Computed values

B3LYP-D4/C-PCM predicts that the first transition state in the aqueous cleavage of the Si-F bond of SiF3-F by H3PO4 (3 further explicit waters, etchant at 1 mol/L, associative path; at this point: Si-O forms and H transfer) has a r(Si–F_leaving) of 1.586 Å, a magnitude of the imaginary frequency ν‡ of 91 1/cm, a d(Si–O) of the forming bond of 2.214 Å and an entering group–reaction centre–leaving group angle of 82 deg.

ωB97M-V//ωB97X-D3(BJ) gives gaseous Ni(CO)(OH2) (name: aqua(carbonyl)nickel) (remark: not checked against measurements) an adiabatic ionization energy (AIE) of 6.31 eV.

ωB97M-V without VV10//ωB97X-D3(BJ) gives gaseous TeH(CF3) (name: hydrido(trifluoromethyl)tellurium) an electric dipole moment of 1.81 D.

r²SCAN+rVV10 with HSE06 band edges + a hydrogenic model with r²SCAN's band mass gives Li in an interstitial position ($\mathrm{Li_{i}}$) in molybdenite (MoS$_2$) (space group P6$_3$/mmc) (optimal growth conditions for doping, Li at -1.65 eV on a chemical-potential scale where the pure element is 0) (remark: a lower state may be missing; not checked against measurements) a charge-state 0 formation energy (E$_F$ at the VB maximum) of 1.10 eV.